Formula; Case; Method; Remark; (+/-) CTL below the CBM [eV]; EC − ε(+1/-1) after any downhill hop in each charge state [eV]
single H atom trapped in an O vacancy in amorphous InGaZnO4, cooled at 270 K/ps; site average; HSE06 (relaxed in HSE06); "a learned potential made the glass; not checked against measurements; the RPA puts such levels lower in energy; leaves out sites that trap nothing, so probably too deep for the whole film; some of its traps are shallow in r2SCAN, and may ionise in a larger cell"; -0.54; -0.67